compound & symmetry & system & method & remark & result \\
\hline
monoclinic Au$_2$RbCs$_3$P$_2$ & #6 & - & HSE06 hybrid DFT & - & average volume per atom 34.9 Å^3/atom \\
MgCd2BeTe4 & Pm & - & r²SCAN+D4 & - & computed E$_{gap}$ 1.92 eV \\
monoclinic GeSe (germanium(II) selenide) & #11 & keeping the SnSe lattice & r²SCAN+rVV10 & - & Γ-point frequency of the computational cell's topmost phonon branch 201.2 cm-1 \\
monoclinic GaV$_3$O$_8$ & #8 & [010] axis strained uniaxially by -2.4% & DFT (PBEsol) & - & lowest optical phonon frequency at Γ (imaginary shown as negative) 131.9 cm-1 \\
hexagonal NiAlP & #187 & keeping the MgNiP lattice & WC & - & density of electronic states g(E) within roughly 0.2 eV on either side of the Fermi level 0.444 states/eV per atom; mean magnitude of the group velocity on the Fermi surface 7.226 10⁵ m/s; max. atomic spin moment m$_s$ 0.000 μB \\
orthorhombic Pt$_3$CoO$_6$ & #65 & pressurized to 4 GPa & HSE06 hybrid DFT & not the ground state & lowest optical phonon frequency at Γ (imaginary shown as negative) 111.8 cm-1 \\
monoclinic Mo$_2$WSTe$_3$Se$_2$ & #8 & under biaxial strain of +3% in the (001) plane, other dimensions fixed & r²SCAN+rVV10 & - & ⟨d$_{NN}$⟩ 2.574 Å; shortest bond length from Mo to its first coordination sphere 2.431 Å; longest Mo–neighbour distance in the first coordination sphere 2.742 Å \\
trigonal PdNiMnS$_6$ & #149 & - & HISS & not the ground state & max. atomic spin moment m$_s$ 3.480 μB \\
orthorhombic Sn$_2$HfGeO$_8$ & #44 & - & HSE06 hybrid DFT & - & computed E$_{gap}$ 3.55 eV \\
tetragonal Sc$_3$S$_4$ & #139 & biaxial ε$_∥$ = -1.6%, (100) plane & r2SCAN meta-GGA & - & c-axis length 10.10 Å; mass density 3.256 g/cm³; ⟨d$_{NN}$⟩ 2.532 Å; shortest bond length from S to its first coordination sphere 2.519 Å; longest S–neighbour distance in the first coordination sphere 2.604 Å; strain component in the direction normal to (100) 0.471 % \\
Pb2CrO4 & I4/mmm & - & SevenNet-l3i5 (machine-learned potential) & - & lowest optical phonon frequency at Γ (imaginary shown as negative) -102.3 cm-1 \\
tetragonal Pt$_4$Cu & #87 & - & MACE-MPA-0 (machine-learned potential) & without LO-TO splitting & highest optical phonon frequency at Γ 171 cm-1 \\